Crystal & Space group & Case & Functional & Remark & Result \\
\hline
TiO$_2$ in the amorphous state & - & reaction Ti-O + CH3OH → Ti-OCH3 + H-O of one molecule with one Ti-O bond, at the bond with the lowest transition state found & r²SCAN+rVV10 & barely checked against measurements; a learned potential made the glass; probably about 0.2 eV too low, to judge by coupled cluster on molecules; the search is unsure in glasses with a metal; the molecule may have easier ways to react; the attacked bond doesn't fully break & ΔE‡ relative to the molecule's lowest minimum beside the bond 0.21 eV \\
pristine Cu(110) & - & band of the rock of CH3 bonded to Si (mixed with the antisymmetric Si-C stretch of CH3 bonded to Si; the lower in wavenumber of 2 such; 4 modes per cell) at the reacting site after the step SiMe3(NMe2) → SiMe3* + NMe2*, 1.1 nm² cell & r²SCAN+rVV10 & such values missed their lab check in r2SCAN+rVV10; the product may have lower forms & minimum harmonic wavenumber among the band's modes 671 1/cm; harmonic frequency ω of the band's highest-frequency mode 734 1/cm \\
(0001) surface of AlN with three quarters of the outermost aluminum atoms bonded to OH and the remainder to H$_2$O & - & band of the bend of OH bonded to Al (mixed with the torsion of OH2 bonded to Al; Al-O stretch of OH bonded to Al; the lower in wavenumber of 2 such; 5 modes per cell), 1.0 nm² cell & r²SCAN+rVV10 & the slab has an unscreened polarization field; noisy force constants & ω$_{harm}$ (intensity-weighted mean) 814 1/cm; ν̃_harm with H replaced by ²H 618 1/cm \\
Ga$_2$O$_3$ in the amorphous state & - & reaction Ga-O + NH3 → Ga-NH2 + H-O of one molecule with one Ga-O bond, at one 1.84 Å bond picked as typical, with the attacked Ga bonded to 4 O, and the leaving O to 3 Ga at angles of 114° and 114° to the bond & PBE0-D3(BJ) on r²SCAN+rVV10 geometries & barely checked against measurements; a learned potential made the glass; other bonds change too; probably about 0.2 eV too low, to judge by coupled cluster on molecules; the search is unsure in glasses with a metal; the attacked bond doesn't fully break; includes a lasting rearrangement of the glass & E(TS) − E(free molecule) − E(empty glass) 2.60 eV \\
individual Sb atom on the (100) surface of W & - & - & transition-state theory on RPBE with r²SCAN+rVV10's prefactor & the same calculation in r2SCAN+rVV10 missed its lab check on barriers & jump rate per path in the next-easiest direction after the easiest at 25 °C 1.2e-08 s⁻¹; jump rate per path in the next-easiest direction after the easiest at 100 °C 0.00015 s⁻¹; jump rate per path in the next-easiest direction after the easiest at 250 °C 7.7 s⁻¹; jump rate per path in the next-easiest direction after the easiest at 400 °C 3100 s⁻¹ \\
bilayer of GaSe-type GaInS2 (S-In-Ga-S from the bottom) on ZrS2 in AbC BaaB stacking & - & sites lettered from the bottom, anions in capitals, strained to a common lattice & r²SCAN+rVV10 & not checked against measurements & valence-band maximum (VBM) energy referenced to the upper vacuum level, at a fraction 0.24 of the path from Γ to K -6.285 eV; fraction of the VBM state localized on layer 1 from the bottom 25 %; fraction of the VBM state localized on layer 2 from the bottom 75 %; E$_C$(M) − E$_{vac}$,top -4.878 eV; CBM weight on layer 1 from the bottom 99 %; CBM weight on layer 2 from the bottom 1 % \\
reaction HI* → H* + I* on Ru(0001) precovered with 3.1 Me-amd per nm² & - & 1.59 nm² cell, Me-amd: N,N'-dimethylacetamidinate & rev-vdW-DF2 & this method missed its lab check on clean surfaces' barriers; the clean surface's value is doubtful; the saddle is mainly another motion than the bond's breaking; it binds differently on the clean surface; the clean surface's cell may differ in width & ΔE$_a$,app (covered − clean), with gas-phase reference states 0.70 eV \\
VN & P$\bar{6}$m2 & vacancy-mediated Pt diffusion, on V's site, paired with a vacancy of V & PBEsol on r²SCAN geometries & not checked against measurements; a structure wasn't relaxed in its final electronic state; activation energies built on it missed their lab check & activation energy for migration within the (001) plane 3.31 eV; upper bound on the migration barrier for three-dimensional diffusion 3.31 eV; highest saddle-point energy for solute jumps, relative to the most stable solute–vacancy pair 3.11 eV \\
O vacancy near the a-Al$_2$O$_3$/SnO(001) interface & - & 2.6 Å into the amorphous Al2O3 from interface 2, at a site bonded to 3 Al, Fermi level at the VBM of SnO, against O2 molecules & HSE06+D3(BJ) & one site in one model; a lower structure may be missing; not checked against measurements & ΔE$_f$, charge state +2 5.89 eV \\
unmodified RuO$_2$ (110) surface & - & ordered monolayer of the phosphonic acid C8H19O3P (R-PO(OH)2 → RPO3H* + H*, R = octyl, H* on a surface anion), 5.1 molecules per nm², 2 per cell & rev-vdW-DF2 & r2SCAN+rVV10's magnetism here may be an artefact; not every molecule is bonded to the surface; protons moved, so the layer isn't quite the equation's product; without spin, though the layer may be magnetic & no. of gauche bonds in tails 0 per cell; average number of bonds to the surface 1 per molecule; average O(molecule)–Ru(surface) bond distance 2.08 Å \\
HfZrO$_4$ & Pc & C–Sc defect pair (C$_{\mathrm{O}}$–Sc$_{\mathrm{Hf}}$), an ordered alloy, in its lowest form at each charge & HSE & the spin is unsure; not checked against measurements & charge-state +1 relaxation volume, Fermi level pinned to the valence band edge 3.4 Å³; trace of the relaxation volume tensor for q = +1, E$_F$ at the CBM 5.1 Å³; change in formation energy per unit tensile biaxial strain in the (001) plane for charge state +1 with the Fermi level at the valence band maximum -51 meV/%; dE^f/dε under [100] uniaxial tension, charge state +1, E$_F$ = E$_V$ 24 meV/% \\
MgO & Fm$\bar{3}$m & recoiling O atom, bonded to 6 Mg, 184-atom cell at 0 K, kicked about 3° off [211], 33° from pointing at a bonded neighbour, on a line that passes 1.1 Å from the Mg atom 1.8 Å ahead, one trajectory after a recoil of 42.8 eV & RPBE on r²SCAN geometries & not checked against measurements & trajectory maximum of E$_{pot}$ − E$_{pot}$(perfect crystal) 33.50 eV \\
clean (0001) surface of β-Si$_3$N$_4$ & - & surface N atom (bonded to 3 Si; 0.4 Å below the adsorbate-free surface's top heavy atom; N-Si 1.72 to 1.90 Å; one of 2 alike) beside reacted SF6 (split into F2S (on N) and 4 × F (on Si)), coverage 0.67 per nm² & r²SCAN on r²SCAN+rVV10 geometries & the surface is metastable, as it has a lower form; other products may be lower & initial-state Bader charge of N (no core hole) -2.24 e; net Bader charge of the core-ionized nitrogen atom, core-hole charge included -1.68 e \\
HfO$_2$ & Pca2$_1$ & Mg–N defect pair (Mg$_{\mathrm{Hf}}$–N$_{\mathrm{O}}$), charge +3, at a 3-fold site of O, C1 symmetry, local vibrational mode: the 2nd highest of 3, an asymmetric O-N-O stretch & r²SCAN & its lab check passed, but had no case like this & harmonic ¹⁴N → ¹⁵N isotope shift for the defect N atom -26.0 1/cm \\
dissociation of adsorbed Si$_2$H$_6$ into 2 SiH$_3$* on Si-terminated tetragonal MoSi$_2$(112) precovered with 19.4 Mo atoms nm⁻² & - & 1.24 nm² cell & RPBE//rev-vdW-DF2 & the surface itself rearranges; an adsorbed state may be short-lived; the layer rearranges into a lower form than its reference; the path may rise further; only an estimate, as no saddle converged; further bonds break past the saddle & reverse activation energy relative to the separately adsorbed products 1.66 eV \\
a single Co adatom at an A step (with a square microfacet) of Zn(0001) & - & - & GGA-PBEsol & the same calculation in r2SCAN+rVV10 missed its lab check on barriers; the adatom is metastable, as it's lower once it enters or rearranges the surface & activation energy for adatom hopping along the foot of the step 0.040 eV \\
O at a subsurface interstitial site of Pt(111) & - & the most weakly bound atom of an adsorbed layer of 14.8 O atoms/nm² (7 per cell), with the others left on the surface, most stable site 2.15 to 4.3 Å deep & r²SCAN+rVV10 on rescaled rev-vdW-DF2 geometries & the same calculation in rev-vdW-DF2 missed its lab check on pure metals; metastable, as a structure with a displaced host atom lies lower; reference state: metastable, as a structure with a displaced host atom lies over 1 eV lower & ΔE vs. O(ads) 0.03 eV \\
HCOOH* → COOH* + H* step on rhodium(111) carrying 2.5 preadsorbed N,N'-dimethylacetamidinate (Me-amd) ligands per nm² & - & 1.57 nm² cell, Me-amd: N,N'-dimethylacetamidinate & optB88-vdW//rev-vdW-DF2 & the same calculation in rev-vdW-DF2 missed its lab check on clean surfaces' barriers; the barrier may be too high, as the path starts above the reactants' lowest state; any barrier to entering the layer is left out & apparent activation energy relative to the gas-phase reactant -0.52 eV \\
Al on the Si site at the coincidence interface between tetragonal WSi$_2$(110) and N-terminated TiN(111) & - & one solute atom per 0.71 nm², matched at 4:9 surface cells, rotated by 0.2°, TiN strained by 1.2% and 0.4% & r²SCAN & not checked against measurements; an idealized interface, with no sites tried inside the TiN & energy of the solute at its most stable segregation site minus that on a substitutional site in bulk WSi$_2$ -0.66 eV \\
In-Ga-Zn oxide (amorphous, 1:4:1 metal atomic ratio) & - & O atom (bonded to 2 In and 2 Ga at 1.87 to 2.21 Å), defect-free, quenched sample 7 & LAK on r²SCAN geometries & such values missed their lab check; a learned potential made the glass & C_Q (e²qQ/h) of ¹⁷O -2.81 MHz \\
gas-phase reaction Hf(MeCp)2(CH3)2 + Si(OH)(NH2)3 → Hf(OSi(NH2)3)(MeCp)(CH3)2 + MeCpH & - & second reactant: a molecular model of a silanol on nitride; surface modeled: silicon nitride; MeCpH: 1-methylcyclopentadiene & ωB97X-D3(BJ) & the new group bends back onto the metal, which a surface may not allow & ΔS$_{rxn}$ at 298 K and 1 bar 10.1 J/(mol K); ΣZPE(products) − ΣZPE(reactants) -2.1 kJ mol⁻¹ \\
Si dangling bond (two Si and one O back bonds) near the interface of La-doped HfO$_2$/SiO$_2$/Si(001) & - & 0.5 Å into the Si from interface 1, the upper (001) face of Si against SiO2, total charge +1, reaction: Si-H → bare Si + H in a nearby bond & HSE & one path at one site in one model; this method missed its lab check & reverse barrier 0.57 eV \\
O_i near the a-HfO$_2$/a-InGaZn$_4$O$_7$ interface & - & 5.1 Å into the amorphous InGaZn4O7 from interface 2, bonded to 2 Ga + 2 Zn at charge 0, bonded to 2 Ga + 2 Zn at charge -2 & HISS & one site in one model; a metastable level in HSE06; the defect moves or rebonds away from this site; the same calculation in HSE06 missed its lab check & thermodynamic transition level ε(-1/-2) relative to the valence band maximum of amorphous InGaZn$_4$O$_7$ 1.89 eV \\
breaking of the Si-Ge bond in a cluster model of SiGe, SiH$_2$(GeH$_3$)-GeH$_3$, on reaction with F⁻ in the aqueous phase & - & 2 further explicit waters, etchant at 1 mol/L, associative path & ωB97M-V/SMD//B3LYP-D4 & this method missed its lab check & electronic energy of the post-reaction complex with respect to the separated reactants -77.0 kJ mol⁻¹ \\
V_As near the interface of Al$_2$O$_3$ with cation-terminated In$_{0.5}$Ga$_{0.5}$As(001) & - & 4.9 Å into the In0.5Ga0.5As from interface 1, the upper cation-terminated (001) face of In0.5Ga0.5As against Al2O3 & r²SCAN & one site in one model; one charge is only metastable; the defect moves or rebonds away from this site; includes a wider rearrangement of the stack; the same calculation in HSE06 missed its lab check & -2/-3 CTL relative to the In$_{0.5}$Ga$_{0.5}$As VBM 0.90 eV \\
amorphous Ga-Zn oxide (Ga:Zn = 2:1) & - & Zn atom (neighbours O at 1.93, 1.94, 1.99 and 2.05 Å; nearest metal Zn at 2.68 Å; 2.5 Å from the defect) at interstitial H (charge +1; as a hydroxyl; nearest metals Ga at 2.4 Å, Zn at 2.5 Å, Ga at 2.6 Å, Ga at 3.0 Å and Ga at 3.1 Å) & r²SCAN & not checked against measurements; a learned potential made the glass; without the cell's charged background, about 0.2 eV higher per unit of positive charge; with the core hole its sign may differ & ΔE$_B$(Zn 1s, initial state) with respect to the pristine-film Zn average 0.08 eV; initial-state ΔBE(Zn 1s) vs. the same atom without the defect 0.46 eV \\
aqueous protolytic equilibrium [Au(NO$_3$)(H$_2$O)$_3$]²⁺ ⇄ [Au(NO$_3$)(OH)(H$_2$O)$_2$]⁺ + H⁺ & - & ligand, in any protonation state: nitrate & ωB97M-V/SMD//B3LYP-D4 with 12 explicit outer waters & this method missed its lab check; the method's mean absolute error on like measurements is 1.6 log units & dissociation constant (pKa, 25 °C) -3.0; standard reaction Gibbs energy at 25 °C -17.2 kJ mol⁻¹ \\
gaseous Mo(NMe2)3 & - & name: tris(dimethylamido)molybdenum & G0W0@ωB97X-D3(BJ)//ωB97X-D3(BJ) & not checked against measurements & E$_B$ of occupied level 13 (numbered from the HOMO, degenerate levels grouped) 15.4 eV; E$_B$ of occupied level 14 (numbered from the HOMO, degenerate levels grouped) 15.7 eV; E$_B$ of occupied level 15 (numbered from the HOMO, degenerate levels grouped) 19.6 eV; E$_B$ of occupied level 16 (numbered from the HOMO, degenerate levels grouped) 22.5 eV; E$_B$ of occupied level 17 (numbered from the HOMO, degenerate levels grouped) 26.8 eV \\
gaseous CrO2(OEt)2 & - & name: diethoxodioxochromium & G0W0@ωB97X-D3(BJ)//ωB97X-D3(BJ) & not checked against measurements & E$_B$ of occupied level 19 (numbered from the HOMO, degenerate levels grouped) 24.4 eV; E$_B$ of occupied level 20 (numbered from the HOMO, degenerate levels grouped) 28.6 eV; E$_B$ of occupied level 21 (numbered from the HOMO, degenerate levels grouped) 30.9 eV \\
sapphire (Al$_2$O$_3$) & - & interstitial Ag atom (Ag$_{\mathrm{i}}$), net spin 0 μB at charge +1 and 1 μB at charge 0 & DD-r²SCAN & the same atoms are lower as another defect; one charge is never the lowest (negative U); from an extrapolated curve; such barriers missed their lab check, and real ones can be far lower & classical barrier to electron trapping by the defect in charge state +1, from configuration-coordinate curves 0.00 eV; Marcus activation energy for electron capture by the defect in charge state +1 0.01 eV \\
reaction Mo(NH3)Cp2* → Mo(NH2)Cp2* + H* on Mo/N-terminated β-Mo2N(001) & - & - & harmonic transition-state theory on rev-vdW-DF2 & this method missed its lab check on barriers; an adsorbate's ring lies on the surface, and has nearly left its metal & decadic logarithm of the forward rate coefficient in s⁻¹ at 200 °C 5.9; decadic logarithm of the forward rate coefficient in s⁻¹ at 300 °C 6.9; decadic logarithm of the forward rate coefficient in s⁻¹ at 400 °C 7.7; base-10 logarithm of the per-site reverse rate constant in s⁻¹ at 300 °C and unit coverages 0.9 \\
diamond-cubic Ge & Fd$\bar{3}$m & Sb–vacancy defect pair (Sb$_{\mathrm{Ge}}$–Va$_{\mathrm{Ge}}$), at the measured lattice, charge -1, spin 1, about C3v symmetry, nucleus: Sb with 3 Ge at 2.66 Å, part of the defect, 3.36 Å from the atom with the most spin & DD-PBE0 on HSE06 geometries & the ground state is unsure; probably depends on the cell's size; the isotropic part lacks core polarization & isotropic part of the ¹²¹Sb hyperfine tensor -21.5 MHz; anisotropic ¹²¹Sb hyperfine constant b (A∥ = a + 2b) 0.59 MHz \\